DFT results

We ran r2SCAN+rVV10 on C15H12F3N3 in P-1 and found that its average volume of carbon atoms by Bader partitioning is 9.4 Å3, its average volume of hydrogen atoms by Bader partitioning is 6.6 Å3, its average volume of nitrogen atoms by Bader partitioning is 13.8 Å3 and its average volume of fluorine atoms by Bader partitioning is 14.6 Å3.
When Pd2CuAu3 in Cmmm is calculated with r²SCAN, the average volume of palladium atoms by Bader partitioning is 15.1 Å3, the average volume of copper atoms by Bader partitioning is 11.1 Å3 and the average volume of gold atoms by Bader partitioning is 17.5 Å3.
When Rb2CuRhF6 in Fm-3m is calculated with r²SCAN, the average volume of rubidium atoms by Bader partitioning is 22.0 Å3, the average volume of copper atoms by Bader partitioning is 10.1 Å3, the average volume of rhodium atoms by Bader partitioning is 12.5 Å3 and the average volume of fluorine atoms by Bader partitioning is 12.8 Å3.
When KBiCuBr5 in C2/c is calculated with r2SCAN+rVV10, the average volume of potassium atoms by Bader partitioning is 23.1 Å3, the average volume of bismuth atoms by Bader partitioning is 22.5 Å3, the average volume of copper atoms by Bader partitioning is 15.8 Å3 and the average volume of bromine atoms by Bader partitioning is 39.4 Å3.
We ran r²SCAN on Nb5AlP2 in I4/mcm and found that its average volume of niobium atoms by Bader partitioning is 15.9 Å3, its average volume of aluminum atoms by Bader partitioning is 16.1 Å3 and its average volume of phosphorus atoms by Bader partitioning is 16.4 Å3.
We ran r2SCAN+U+rVV10 on HgInVCl6 in C2 and found that its average volume of mercury atoms by Bader partitioning is 45.2 Å3, its average volume of indium atoms by Bader partitioning is 13.5 Å3, its average volume of vanadium atoms by Bader partitioning is 9.3 Å3 and its average volume of chlorine atoms by Bader partitioning is 29.8 Å3.
When Zr6InBi in Amm2 is calculated with r²SCAN, the average volume of zirconium atoms by Bader partitioning is 20.3 Å3, the average volume of indium atoms by Bader partitioning is 28.8 Å3 and the average volume of bismuth atoms by Bader partitioning is 31.6 Å3.
We ran r2SCAN+U on MgNiP2O7 in P-1 and found that its average volume of magnesium atoms by Bader partitioning is 5.2 Å3, its average volume of nickel atoms by Bader partitioning is 9.9 Å3, its average volume of phosphorus atoms by Bader partitioning is 2.7 Å3 and its average volume of oxygen atoms by Bader partitioning is 14.3 Å3.
When Ca3Y2ScTe6 in C2/m is calculated with r2SCAN+rVV10, the average volume of calcium atoms by Bader partitioning is 14.5 Å3, the average volume of yttrium atoms by Bader partitioning is 17.1 Å3, the average volume of scandium atoms by Bader partitioning is 13.3 Å3 and the average volume of tellurium atoms by Bader partitioning is 43.7 Å3.
When Sr2Nb5O9 in P4/mmm is calculated with r²SCAN, the average volume of strontium atoms by Bader partitioning is 16.9 Å3, the average volume of niobium atoms by Bader partitioning is 11.8 Å3 and the average volume of oxygen atoms by Bader partitioning is 12.7 Å3.
When Ca2YbRuO6 in P2_1/c is calculated with r²SCAN, the average volume of calcium atoms by Bader partitioning is 11.7 Å3, the average volume of ytterbium atoms by Bader partitioning is 11.8 Å3, the average volume of ruthenium atoms by Bader partitioning is 9.7 Å3 and the average volume of oxygen atoms by Bader partitioning is 13.3 Å3.
When Sr2Pd2Cu in Immm is calculated with r²SCAN, the average volume of strontium atoms by Bader partitioning is 19.9 Å3, the average volume of palladium atoms by Bader partitioning is 27.1 Å3 and the average volume of copper atoms by Bader partitioning is 21.7 Å3.